DFT results

Compound  Case  Theory  Remark  Ionisation energy (from the bulk band edge, mean of both faces) [eV]
free-standing (100) slab of antipolar orthorhombic (Pbca) Hf0.5Zr0.5O2 with 6 cation layers  indexed on a 10.0 × 5.2 × 5.1 Å cell, Hf and Zr in alternate planes, with 2 NH3 taken up on each face per 27 Å² cell  HSE06 on r2SCAN+rVV10 geometries  this method missed its lab check; sensitive to the arrangement of H; the k-mesh can miss a band edge  5.30